Calculated properties

TlLuS2O8 in P-3m1 was studied in r2SCAN meta-GGA, where its total magnetic moment per atom equals 0.00 μB/atom.
Sr4OI6 in P63mc was studied in r2SCAN+rVV10, where its total magnetic moment per atom equals 0.00 μB/atom.
NaMg4As3 in R-3m was studied in r2SCAN+rVV10, where its total magnetic moment per atom equals 0.00 μB/atom.
Within r2SCAN meta-GGA, ZrReOs in Cmcm is found to have a total magnetic moment per atom of 0.00 μB/atom.
Within DFT (PBE), LuGaB2O6 in R-3 is found to have a total magnetic moment per atom of 0.00 μB/atom.
Within r2SCAN meta-GGA, RhO in P42/mmc (remark: the magnetic order is undecided) is found to have a total magnetic moment per atom of 0.08 μB/atom.
Within HSE06 hybrid DFT, CuGaSeS in I212121 is found to have a total magnetic moment per atom of 0.00 μB/atom.
TlLi5O3 in R3m was studied in r2SCANh, where its total magnetic moment per atom equals 0.00 μB/atom.
Within r2SCAN meta-GGA, ScMnCo in Imma is found to have a total magnetic moment per atom of 1.22 μB/atom.
Be2Si in Fm-3m was studied in LAK, where its total magnetic moment per atom equals 0.00 μB/atom.
Y2Se3 in P-3m1 was studied in r2SCAN+rVV10, where its total magnetic moment per atom equals 0.00 μB/atom.
RuCoAs4 in C2/m was studied in r2SCAN meta-GGA, where its total magnetic moment per atom equals 0.00 μB/atom.
Within r2SCAN meta-GGA, Cs3LiF4 in C2/m is found to have a total magnetic moment per atom of 0.00 μB/atom.
Within DFT (PBE), Co2Ge in Pnma is found to have a total magnetic moment per atom of 0.42 μB/atom.
Within DFT (PBE), Lu2SrO4 in Cmcm is found to have a total magnetic moment per atom of 0.00 μB/atom.
Within DFT (PBE), TaK3S4 in I-43m is found to have a total magnetic moment per atom of 0.00 μB/atom.
Within r2SCAN meta-GGA, ScMgPd in P-62m is found to have a total magnetic moment per atom of 0.00 μB/atom.
Within r2SCAN meta-GGA, PbSr in Cmcm is found to have a total magnetic moment per atom of 0.00 μB/atom.
Li4Sn in I-42d was studied in r2SCAN meta-GGA, where its total magnetic moment per atom equals 0.00 μB/atom.
Within r2SCAN+rVV10, ScMn2RbTe4 in Fmm2 is found to have a total magnetic moment per atom of 0.00 μB/atom.
Sb2TeSe2 in R3m was studied in HSE06+D3, where its total magnetic moment per atom equals 0.00 μB/atom.
Within DFT-LDA, In2ZnLi2S5 in P-1 is found to have a total magnetic moment per atom of 0.00 μB/atom.
Within HSEsol, Cs2MgBr4 in P21/m is found to have a total magnetic moment per atom of 0.00 μB/atom.
vacancy-ordered double perovskite SnCs2Cl6 was studied in DFT (PBE), where its total magnetic moment per atom equals 0.00 μB/atom.